Calculated properties

crystal; symmetry; theory; shear modulus G [GPa]; Young's modulus [GPa]
rhombohedral LiBF4; No. 148; r2SCAN+rVV10; 22; 55
orthorhombic HfRhGe; No. 62; r2SCAN; 87; 226
orthorhombic Ca3Si2B12; No. 65; r2SCAN; 86; 213
orthorhombic HgAu2SnSe4; No. 23; r2SCAN+rVV10; 12; 31
hexagonal BaAlBO4; No. 173; r2SCAN; 64.6; 164
orthorhombic CaIrIn; No. 62; r2SCAN; 30; 82
hexagonal Ta3ReS6; No. 182; r2SCAN; 76; 190
LaBO3; Pnma; r2SCAN; 52; 135
monoclinic AlBP2O8; No. 5; r2SCAN; 47.4; 96
orthorhombic Mo2NiB2; No. 71; r2SCAN; 195; 486
Sc4Ni7Si6; Im-3m; PBE; 74; 189
KYPt2As2; P63/mmc; r2SCAN; 25; 66
orthorhombic HoIrB2; No. 62; PBE; 105; 268
tetragonal WBO4; No. 88; r2SCAN; 182; 466
Sr2LaVO6; Cmc21; r2SCAN; 35; 91
cubic MnFeRh2; No. 225; r2SCAN; 103; 263